HSE06 hybrid DFT predicts that a pair made of a substitutional Si impurity at the Al site and a N vacancy in wurtzite AlN (P63mc) (M_tot = 1 μ_B at q = -1, M_tot = 0 μ_B at q = -2, metastable state at q = -1) (remark: one charge is never the lowest (negative U); such energies were too low in their lab check) has a vertical transition energy for radiative electron capture, initial charge state -1 of 0.11 eV, a vertical photoionization energy for electron emission from charge state -2 of 2.09 eV, a vertical photoluminescence energy for hole capture at charge -2 of 3.50 eV and a vertical absorption energy for exciting a valence band electron to the defect at charge -1 of 5.49 eV.